DFT results

AcNi2Sb2(101) (space group P4/nmm) (spin polarization neglected) was studied in r2SCAN meta-GGA, where its γ_surf equals 1.05 J/m².

Within r2SCAN meta-GGA, ScCoP (space group Pnma) is found to have a compression modulus of 155 GPa.

RaHf2N3 (space group P-3m1) (no spin) was studied in r2SCAN meta-GGA, where its volume equals 14.8 A^3/atom.

Within r2SCAN meta-GGA, Zr9Au4C6(0001) (space group R-3m) (remark: on (0001), O next to Au, H to Au and Zr) is found to have an E_ads(dissociated H2O, adjacent fragments, r2SCAN) of 0.46 eV.